DFT results

gas-phase protolysis Ti(CH3)2Cp2 + HCOOH → Ti(HCOO)(CH3)2Cp + CpH / ωB97X-D3(BJ) / Ti-C distance (reacting bond in the first reactant): 2.36 Å / Ti-C Mayer bond order (reacting bond in the first reactant): 1.91 / Hirshfeld charge on the Ti in the first reactant: 0.34 e / H-O distance (reacting bond in the second reactant): 0.97 Å / H-O Mayer bond order (reacting bond in the second reactant): 0.95